orthorhombic TiSi2 (space group Fddd, #70), Pt(Si) center by PBEsol on r2SCAN geometries (remark: not checked against measurements) => defect formation energy of dissolved Pt, chemical potentials fixed by bulk Pt and bulk Si 0.90 eV